According to AMSET without the carriers' screening of phonons (r2SCAN's bands fitted to HSE06's, with spin-orbit coupling), Ag3Sn2Ge3P6 (I-43m) (temperature: 900, bands: hse06, carriers: electrons, doping: 19) has a S (AMSET, n_e = 10¹⁹ cm⁻³, T = 900 K) of -267 μV K⁻¹. According to r²SCAN, Cu3Mg4Hg4Ga3Te14 (C222) has a formation enthalpy of -0.48 eV per atom. At the r2SCAN+U level, Fe2TiO5 (Cc) shows a net spin moment of 0.00 Bohr magnetons per atom. According to r²SCAN, the (1 1 0) surface plane of ordered Ga0.625Al0.375As (P-4) has an E_surf of 0.77 J m⁻². According to HSE, MgSi5C5 (P3m1) has a hole Fermi surface complexity factor (HSE06) of 5.4, a HSE06 hole effective mass along the lightest direction of 0.21 m_0, a maximum effective mass of holes over all directions with the HSE06 hybrid functional of 3.04 m_0, a minimum same-k energy spacing between the topmost valence band and the next near the valence band maximum in HSE06 of 0.78 eV, an assured hole Fermi surface complexity factor (HSE06) of 5.4 and an assured hole density-of-states effective mass (HSE06) of 1.69 m_0. According to Boltzmann equation in r2SCAN, with Ni's mass set to 72.6, NiPd3O8 (R-3m) (temperature: 300, mass of: Ni, mass: 72.6) has a coherence fraction κ_C/(κ_P + κ_C) at room temperature from r2SCAN BTE calculations with one element's mass modified of 0.00 %, a 4-phonon to total scattering rate ratio τ_4ph⁻¹/τ_tot⁻¹ for heat-carrying modes with one element's mass rescaled (phonon BTE, r2SCAN, 300 K) of 2.0 %, a phonon mean free path at 50% cumulative lattice thermal conductivity at room temperature (BTE, r2SCAN, one element's mass changed) of 221.9 nm, a r2SCAN phonon thermal conductivity in the a direction at room temperature from Boltzmann transport theory with one element's mass artificially altered of 78.67 W/m-K, a b-direction κ_ph at room temperature from the Peierls–Boltzmann equation at the r²SCAN level, with one element assigned a different atomic mass of 78.67 W/m-K and a r²SCAN Boltzmann transport lattice thermal conductivity κ_lat along c at room temperature with an artificial mass for one element of 78.28 W/m-K. At the r2SCAN+rVV10 level, ScGeTe (P4/nmm) shows a volumetric mass density of 6.18 g/cm^3, a cohesive energy E_c of 4.49 eV per atom and a density of states at the Fermi energy of 0.46 per eV per atom. At the r2SCAN+U level, the (2 0 -1) surface plane of Cu2Pa4O11 (copper protactinium oxide) (C2/c) shows an E_surf of 0.98 J m⁻².